Computed values

theta-CuGa2 was studied in DFT-r2SCAN, where its 3d-projected electron count per Cu site in the occupied bands equals 9.7, its centroid of the occupied Cu 3d PDOS (E_F = 0) equals -3.91 eV, its 4s-projected electron count per Ga site in the occupied bands equals 1.1, its centroid of the occupied Ga 4s PDOS (E_F = 0) equals -6.67 eV, its 4p-projected electron count per Ga site in the occupied bands equals 2.2 and its centroid of the occupied Ga 4p PDOS (E_F = 0) equals -4.06 eV.